* orthorhombic ZnCd2S2Se (space group Imm2, no. 44), (100) facet, t_film = 6.1 Å: MACE-MPA-0 (machine-learned potential) surface energy 0.36 J m-2
* cubic MoO2 (molybdenum dioxide) (space group Fd-3m, no. 227), (001) facet, t_film = 4.1 Å: BLYP surface energy 0.24 J m-2
* SrBiSbO6 (space group P312), (11-20) surface, 5.4 Å film: PBE+D3(BJ) (remark: doubtful: it includes the strain energy of another functional's geometry) surface energy 1.19 J m-2
* NiCu2 (space group Immm), (100) surface, 6.2 Å film: PBEsol surface energy 2.17 J m-2
* hexagonal NbGe2 (niobium digermanide) (space group P6_222, no. 180), (0001) facet, t_film = 9.1 Å: CHGNet 0.3.0 (machine-learned potential) surface energy 0.70 J m-2
* trigonal MoTiN2 (space group P-3m1, no. 164), (10-10) facet, t_film = 9.8 Å: PBEsol surface energy 2.22 J m-2
* TiMo (space group Cmmm), (100) surface, 7.9 Å film: PET-OMat-S (machine-learned potential) surface energy 2.27 J m-2
* hexagonal WN (tungsten mononitride) (space group P6_3mc, no. 186), (10-10) facet, t_film = 7.5 Å: PBE (remark: doubtful: it includes the strain energy of another functional's geometry) surface energy 1.33 J m-2
* orthorhombic IrTiO4 (space group Cmmm, no. 65), (100) facet, t_film = 9.6 Å: r2SCAN surface energy 1.59 J m-2
* MnP-type NiSi (space group Pnma), (001) surface, 5.6 Å film: SevenNet-l3i5 (machine-learned potential) surface energy 1.75 J m-2
* trigonal Sn2AuPd2Ag (space group P-3m1, no. 164), (10-10) facet, t_film = 4.0 Å: PBEsol surface energy 0.96 J m-2
* tetragonal LiInO (space group P4/mmm, no. 123), (110) facet, t_film = 10.4 Å: PBE (remark: doubtful: it includes the strain energy of another functional's geometry) surface energy 0.26 J m-2
* Au2PbP2 (space group Cmcm), (110) surface, 6.4 Å film: LDA (remark: doubtful: it includes the strain energy of another functional's geometry) surface energy 0.75 J m-2
* orthorhombic Al2Ba3Si2 (space group Immm, no. 71), (010) facet, t_film = 5.0 Å: PBEsol surface energy 0.66 J m-2
* orthorhombic ordered TaAs0.5P0.5 (space group Imm2, no. 44), (010) facet, t_film = 6.8 Å: PBE surface energy 2.42 J m-2
* NiMg (space group Pm-3m), (110) surface, 8.5 Å film: PBE (remark: doubtful: it includes the strain energy of another functional's geometry) surface energy 1.13 J m-2
* orthorhombic ordered Mg0.8Cd0.2O (space group Immm, no. 71), (010) facet, t_film = 4.4 Å: PBE+D3 (remark: doubtful: it includes the strain energy of another functional's geometry) surface energy 1.15 J m-2
* orthorhombic PtOsO4 (space group Cmmm, no. 65), (010) facet, t_film = 12.9 Å: MACE-MPA-0 (machine-learned potential) surface energy 0.74 J m-2
* trigonal ordered Mg0.25Cd0.25Zn0.5O (space group P3m1, no. 156), (11-20) facet, t_film = 8.4 Å: PBE surface energy 0.83 J m-2
* orthorhombic AgW2 (space group Fmmm, no. 69), (001) facet, t_film = 20.8 Å: PBEsol surface energy 4.07 J m-2
* Pt3Al (space group Pm-3m), (111) surface, 4.5 Å film: PBEsol surface energy 1.97 J m-2
* rhombohedral SnPbSTe (space group R3m, no. 160), (11-20) facet, t_film = 4.3 Å: WC surface energy 0.28 J m-2
* TiTaSi4 (space group Pmma), (100) surface, 3.6 Å film: PW91 (remark: doubtful: it includes the strain energy of another functional's geometry) surface energy 1.61 J m-2
* Ga2AlAsSb2 (space group I-4m2), (100) surface, 5.3 Å film: SevenNet-0 (machine-learned potential) surface energy 0.05 J m-2